A Cu–Li defect pair (Cu_Zn–Li_Zn) in wurtzite zinc oxide [P6₃mc, no. 186] (charge 0, spin 1, about Cs symmetry, nucleus: Cu with 4 O at 1.85 to 1.92 Å, part of the defect and with the most spin) was studied in PBEsol on HSE06 geometries (remark: not checked against measurements), where its e²Qq/h for ⁶³Cu equals 39.7 MHz.
Within r2SCAN on HSE06 geometries, Cu on B's site in BN [F-43m] (charge +1, spin 3/2, about Td symmetry, nucleus: Cu with 4 N at 1.80 Å, part of the defect and with the most spin) (remark: not checked against measurements) is found to have an e²Qq/h for ⁶³Cu of 0.00 MHz.
Within HSE06 hybrid DFT, a Sn–Cu defect pair (Sn_Si–Cuᵢ) in alpha-quartz silica (charge 0, spin 1/2, about C1 symmetry, nucleus: Cu with 3 O at 1.97 to 2.05 Å, part of the defect, 3.0 Å from the atom with the most spin) (remark: not checked against measurements; this charge is never the stable one) is found to have an e²Qq/h for ⁶³Cu of -62.1 MHz and an asymmetry parameter η of 0.18.